1. GeC (space group Cm), +2.4% uniaxial strain along [010], other dimensions held: GFN1-xTB (tight binding) density of states within about 0.2 eV of the Fermi energy 0.182 states/eV per atom, E_strained − E_unstrained 6.260 meV/atom, stress along the uniaxial loading direction (positive for tension) 6.180 GPa
2. tetragonal BaO₂, biaxially strained by +0.8% in the (100) plane: PBEsol static k value 16.5 [measured: unstrained BaO2 (C11, I4/mmm): static permittivity 10.7 (at 2 MHz)]